First-principles data

HSE06 ΔSCF on r2SCAN geometries run on hexagonal lanthanum sesquioxide (#164), defect pair of an Y atom occupying a La lattice site and an O vacancy defect, charge -2, on the O site with 6 La at 2.73 Å, atom: Y with 5 O at 2.22 to 2.53 Å, part of the defect (remark: such values missed their lab check, which had only other elements; less sure, as charge may have moved towards the hole) finished: core-level Y 3d binding-energy shift (relative to Y on La's site at charge 0) = -1.67 eV
r2SCAN ΔSCF run on cubic Y2O3 (Ia-3), Al on Y's site next to a vacancy of O, charge -2, on the Y site with 6 O at 2.25 to 2.33 Å, atom: Y with 5 O at 2.24 to 2.44 Å, 2.2 Å from the defect (remark: such values missed their lab check, which had only other elements) finished: core-level Y 3d binding-energy shift (relative to the same site in the perfect crystal) = -1.38 eV, core-level Y 3d binding-energy shift (relative to the mean over Y's sites in the perfect crystal) = -1.41 eV, initial-state part of the Y 3d shift (relative to the same site in the perfect crystal) = -0.58 eV, final-state (screening) part of the Y 3d shift (relative to the same site in the perfect crystal) = -0.80 eV
r2SCAN ΔSCF run on alpha-quartz germanium(IV) oxide (#152), defect pair of a F atom occupying an O lattice site and an Y atom occupying a Ge lattice site, charge 0, atom: Y with 3 O at 2.07 to 2.08 Å and 1 F at 2.21 Å, part of the defect (remark: such values missed their lab check, which had only other elements) finished: core-level Y 3d binding-energy shift (relative to Y on Ge's site at charge -1) = 1.32 eV, initial-state part of the Y 3d shift (relative to Y on Ge's site at charge -1) = 1.27 eV, final-state (screening) part of the Y 3d shift (relative to Y on Ge's site at charge -1) = 0.05 eV
r2SCAN ΔSCF run on wurtzite aluminium nitride (#186), defect pair of an Y atom occupying an Al lattice site and a Zn atom occupying an Al lattice site, charge -1, atom: Y with 5 N at 2.15 to 2.99 Å, part of the defect (remark: such values missed their lab check, which had only other elements) finished: core-level Y 3d binding-energy shift (relative to Y on Al's site at charge 0) = -0.61 eV, initial-state part of the Y 3d shift (relative to Y on Al's site at charge 0) = -0.59 eV, final-state (screening) part of the Y 3d shift (relative to Y on Al's site at charge 0) = -0.02 eV
HSE06 ΔSCF on r2SCAN geometries run on hafnon (hafnium(IV) silicate), defect pair of an Y atom occupying a Hf lattice site and a H interstitial defect, charge 0, atom: Y with 8 O at 2.15 to 2.40 Å and 1 H at 2.53 Å, part of the defect (remark: such values missed their lab check, which had only other elements) finished: core-level Y 3d binding-energy shift (relative to Y on Hf's site at charge -1) = 0.53 eV
HSE06 ΔSCF on r2SCAN geometries run on HfZrO₄ (hafnium zirconate) (#7), defect pair of a Mg atom occupying a Hf lattice site and an Y atom occupying a Hf lattice site, polar orthorhombic phase, Hf and Zr in alternate (001) planes, charge -1, atom: Y with 7 O at 2.14 to 3.05 Å, part of the defect (remark: such values missed their lab check, which had only other elements) finished: core-level Y 3d binding-energy shift (relative to Y on Hf's site at charge -1) = 0.33 eV
PBEsol ΔSCF on r2SCAN geometries run on monoclinic ZrO2 (P21/c), Y on Zr's site next to interstitial F, charge -2, atom: Y with 7 O at 2.21 to 2.43 Å and 1 F at 2.43 Å, part of the defect (remark: such values missed their lab check, which had only other elements) finished: core-level Y 3d binding-energy shift (relative to Y on Zr's site at charge -1) = 0.15 eV